Computed values

AgCdInS3 (Cm, monoclinic) was studied in HSE06 with spin-orbit coupling where it matters, at 300 K, where its HSE06 hole DOS mass equals 2.68 mₑ.
InGaS3 (P61, hexagonal) was studied in HSE06 with spin-orbit coupling where it matters, at 300 K, where its HSE06 hole DOS mass equals 5.69 mₑ.